Within r²SCAN+rVV10, the band of the O-H stretch of OH bonded to Si (2 modes per cell) at the reacting site before the step O-H* + SiMe3(OEt) → O-SiMe2(OEt)* + CH4 on amorphous SiO2 with 4.1 OH per nm² (1.5 nm² cell) (remark: such values missed their lab check in r2SCAN+rVV10; one small patch, and a learned potential made the glass) is found to have a harmonic frequency ω of the band's lowest-frequency mode of 3831 cm-1, a highest harmonic frequency in the band of 3861 cm-1, a harmonic vibrational frequency for an electric field normal to the surface of 3859 cm-1 and an IR frequency in the harmonic approximation, with the E-field along the surface of 3835 cm-1.